Formula; Symmetry; System; Functional; Result
NaLi2F3; P2/m; -; PBEsol; "a 5.217 Å; lattice constant b 3.000 Å; unit-cell edge length c 7.379 Å; ρ_calc 2.699 g/cc; ⟨d_NN⟩ 2.088 Å; β angle of the conventional unit cell 90.13 deg"
As₂AuBa₂Pt; P6̄m2, hexagonal; +0.75% biaxial strain in the (11-20) plane; PBE; atomic volume 27.6 Å^3/atom